DFT results

We ran PBEsol Born charges on the cell's unreacted Si-H bonds (9, held in place) around the step SiH3* → SiH* + H2(g) (at two bonded surface atoms (Si-SiH3 and Si-H)) on otherwise H-terminated Si(110) (computational cell 1.3 nm² in area) (remark: not checked against measurements; rough, from few k-points) and found that its summed IR stretch intensity (before the step, E ⊥ surface) is 57 km/mol.